Computed values

r2SCAN+rVV10 predicts that SrCaInN (Cmcm, No. 63) has a volume of 24 Å³/atom. G0W0@r2SCAN predicts that Sc3SbO6 (P-3, No. 147) has a smallest vertical quasi-particle gap at the G₀W₀ level with an r²SCAN reference of 5.66 eV and a lowest direct bandgap relative to the fundamental bandgap (one-shot GW from r2SCAN) of 0.46 eV.